First-principles data

compound & symmetry & case & theory & mean distance to the nearest neighbour [Å] & distance between the film's outermost nuclei [Å] & shortest distance between two atoms [Å] \\
\hline
tetragonal Fe₄CoGa & P4/mmm & (101) surface plane, d_slab = 10.8 Å & r²SCAN & 2.444 & 9.987 & 2.379 \\
tetragonal Sc₅Al₃ & I4/mmm & (100) surface plane, d_slab = 10.9 Å & r²SCAN & 2.932 & 8.794 & 2.874 \\
La8AgCu2 & C2/m & (110) surface, 5.0 Å film & r²SCAN & 2.909 & 3.603 & 2.595 \\
trigonal BaCoO₂ & P3₁21 & (101̄0) surface plane, d_slab = 16.4 Å & HSE06 & 2.082 & 16.19 & 1.779 \\